crystal & case & functional & remark & Ir magnetic moment (Hirshfeld) [Bohr magnetons] & spin moment of the whole cell (N↑ − N↓) [Bohr magnetons] \\
\hline
one Ir atom on free-standing graphene with a divacancy whose 4 rim atoms are replaced by O & at its deepest site & r2SCAN+rVV10 & the spin state depends on the k-mesh; a lower state that displaces an atom of the sheet isn't counted & 0.00 & 0 \\